Formula & Space group & Case & Theory & Remark & Result \\
\hline
Co$_2$GeAs(101) surface & Pmn2$_1$ & slab: large & RPBE & - & hydrogen adsorption energy calculated with the RPBE functional -0.21 eV; sulfur adsorption energy calculated with the RPBE functional -0.95 eV; hydrogen adsorption energy minus sulfur adsorption energy calculated with the RPBE functional 0.74 eV \\
LiRh$_4$In$_5$ & P4/m & - & RPBE & - & hydrogen adsorption energy calculated with the RPBE functional -0.23 eV \\
SrRh2B2 & Fddd & (111) surface, slab: large & RPBE & - & hydrogen adsorption energy calculated with the RPBE functional -0.61 eV; nitrogen adsorption energy calculated with the RPBE functional -1.10 eV; hydrogen adsorption energy minus nitrogen adsorption energy calculated with the RPBE functional 0.49 eV \\
Mg3Pt & P63/mmc & - & RPBE & - & hydrogen adsorption energy calculated with the RPBE functional -0.16 eV \\
OsNb3Mo2Te8 & P1 & (001) surface, slab: large & RPBE & relaxed again to a volume 9% larger than its try's & hydrogen adsorption energy calculated with the RPBE functional -0.24 eV; sulfur adsorption energy calculated with the RPBE functional -0.87 eV; hydrogen adsorption energy minus sulfur adsorption energy calculated with the RPBE functional 0.63 eV \\
ZnNi$_2$O$_3$(O$_2$) & C2/m & (20-1) surface plane & RPBE & relaxed again to a volume 8% larger than its try's & hydrogen adsorption energy calculated with the RPBE functional -0.77 eV; adsorption energy of OOH calculated with the RPBE functional 4.19 eV; E$_{ads}$(H) − E$_{ads}$(OOH) (RPBE) -4.96 eV \\
α-AlF3 & R-3c & (10-10) surface & RPBE & relaxed again to an a axis 6% longer than its try's & hydrogen adsorption energy calculated with the RPBE functional 2.28 eV \\
Ni15Zn12Al2As2 & R-3m & (0001) surface, slab: large & RPBE & - & hydrogen adsorption energy calculated with the RPBE functional 0.45 eV; adsorption energy of CO calculated with the RPBE functional -0.45 eV; E$_{ads}$(H) − E$_{ads}$(CO) (RPBE) 0.89 eV \\
HfTi$_3$N$_4$(100) surface & I4/mmm & slab: large & RPBE & - & hydrogen adsorption energy calculated with the RPBE functional -0.13 eV \\
ScCu$_4$P$_2$(211) surface & P4$_2$/mnm & - & RPBE & relaxed again to a volume 11% larger than its try's & hydrogen adsorption energy calculated with the RPBE functional -0.36 eV; adsorption energy of CH$_3$ calculated with the RPBE functional 0.74 eV; E$_{ads}$(H) − E$_{ads}$(CH$_3$) (RPBE) -1.11 eV \\
Ag$_6$GaGe$_9$As$_{12}$ & I-4 & slab: large & RPBE & - & hydrogen adsorption energy calculated with the RPBE functional -0.40 eV; chlorine adsorption energy calculated with the RPBE functional -0.92 eV; hydrogen adsorption energy minus chlorine adsorption energy calculated with the RPBE functional 0.52 eV \\
MnTiN$_2$(001) surface & P4/mmm & slab: large & RPBE & - & hydrogen adsorption energy calculated with the RPBE functional -0.15 eV; adsorption energy of OH calculated with the RPBE functional 0.20 eV; E$_{ads}$(H) − E$_{ads}$(OH) (RPBE) -0.35 eV \\
Mn$_7$Ni$_2$Al$_7$(122) surface & Pmmm & - & RPBE & - & hydrogen adsorption energy calculated with the RPBE functional -0.67 eV; nitrogen adsorption energy calculated with the RPBE functional -0.89 eV; hydrogen adsorption energy minus nitrogen adsorption energy calculated with the RPBE functional 0.22 eV \\
RhIrGe$_2$(101) surface & Pmn2$_1$ & - & RPBE & - & hydrogen adsorption energy calculated with the RPBE functional -0.35 eV; sulfur adsorption energy calculated with the RPBE functional -0.76 eV; hydrogen adsorption energy minus sulfur adsorption energy calculated with the RPBE functional 0.42 eV \\
tetragonal Mn3Ge & I4/mmm & (112) surface, slab: large & RPBE & - & hydrogen adsorption energy calculated with the RPBE functional -0.71 eV; nitrogen adsorption energy calculated with the RPBE functional -0.69 eV; hydrogen adsorption energy minus nitrogen adsorption energy calculated with the RPBE functional -0.03 eV \\
CuGe$_{64}$(10-11) surface & R-3m & - & RPBE & - & hydrogen adsorption energy calculated with the RPBE functional -0.42 eV \\